Computed values

Formula  System  Method  r$_{min}$(Cr–P), charge state q = +1 [Å]  off-center displacement of Cr (charge state +1) [Å]  r$_{min}$(Cr–P), charge state q = 0 [Å]  off-center displacement of Cr (charge state 0) [Å]  r$_{min}$(Cr–P), charge state q = -1 [Å]  off-center displacement of Cr (charge state -1) [Å]
GaP  Cr$_\text{Ga}$  hybrid DFT (HSE06)  2.33  0.09  2.35  0.06  2.37  0.01